DFT results

Task: estimate the GAM result for ordered Mg₀.₂₅Zn₀.₇₅O (No. 215) (remark: without LO-TO splitting).
Answer: highest zone-center phonon frequency 512 cm-1